* C5H3Cl2HgI2N (C2/c): LDA formation enthalpy -0.2 eV per atom
* Mo1 S6 Sr1 W1 (C2/m): HSE06 formation enthalpy -0.8 eV per atom
* Al1 As5 B2 Ga2 (Cm), Cm order with 50% unlike pairs: PBEsol formation enthalpy -0.1 eV per atom
* Bi2 Cl1 I1 Se2 (P3m1): PET-MAD-S 1.6+D3(BJ) (machine-learned potential) formation enthalpy -0.7 eV per atom
* Fe6Ga2Al (C2/m): MACE-MPA-0 (machine-learned potential) formation enthalpy -0.1 eV per atom
* Li2TlGaSe4 (Aem2): r2SCAN (remark: doubtful: it includes the strain energy of another functional's geometry) formation enthalpy -0.9 eV per atom
* Be3 Cd1 S3 Se1 (Pmm2): LDA formation enthalpy -0.9 eV per atom
* K4MgAsP (R3m): PBEsol formation enthalpy -0.4 eV per atom
* Cd1 Pb1 S3 Sn1 (P3m1): r2SCAN formation enthalpy -0.6 eV per atom
* As2SnTeSe4 (P1): PBEsol formation enthalpy -0.1 eV per atom
* BaMoS4 (I41/a): LDA (remark: doubtful: it includes the strain energy of another functional's geometry) formation enthalpy -1.1 eV per atom
* NbRu5NiAl5 (I-4m2): SevenNet-l3i5 (machine-learned potential) formation enthalpy -0.7 eV per atom